Calculations on Ti2CSi (R-3m, #166) (biaxially strained by +1.6% in the (0001) plane) with PBEsol yield an average DOS within approximately ±0.2 eV of the Fermi level of 0.477 states/eV per atom, a mean Fermi velocity ⟨vF⟩ of 4.068 10⁵ m/s, an energy relative to the unstrained structure of 5.483 meV per atom and a ⟨σ∥⟩ (tension positive) of 4.864 GPa.
With PBEsol, we obtain for MgZrBi2 (R-3m, #166) (uniaxial strain ε = +1% along [0001]) a V/N of 26.9 Å3/atom.